First-principles data

Task: estimate the DFT (PBEsol) result for half-Heusler DyPtBi.
Answer: V/N 24.7 Å3/atom